Computed values

spinel ZnCr2Se4, ε_[111] = -0.8%, uniaxial by DFT (PBE) → largest atomic spin magnetic moment 2.845 μB, E(ε) − E(0) 0.464 meV per atom, uniaxial stress (+ tensile, − compressive) -0.725 GPa [experiment: unstrained ZnCr2Se4 (Fd-3m): ordered moment = 3 μB (for Cr, 4.2 K)]
PbO (P4/nmm) by DFT (LDA) (remark: doubtful: it includes the strain energy of another functional's geometry) → E_f -1.2 eV/atom [experiment: formation enthalpy = -52.4 kcal/mol (red, 298 K)]
In (I41/amd) by PET-OMat-S (machine-learned potential) (remark: without LO-TO splitting) → highest optical phonon frequency at Γ 106 cm-1
ZrMoN2 (P-3m1), +1% (11-20) biaxial strain by DFT (PBE) → strain along the (11-20) plane normal -0.689 %